First-principles data

crystal  case  method  principal ¹⁷O hyperfine value (smallest in size) [MHz]  principal ¹⁷O hyperfine value (middle in size) [MHz]  principal ¹⁷O hyperfine value (largest in size) [MHz]  core-polarization part of the isotropic ¹⁷O hyperfine coupling [MHz]
alpha-aluminum oxide  Pt_Al center, charge 0, spin 1/2, about C1 symmetry, nucleus: O with 4 Al at 1.82 to 2.01 Å, 4.26 Å from the atom with the most spin  HSE06 hybrid DFT  -4.36  -4.45  -7.87  0.76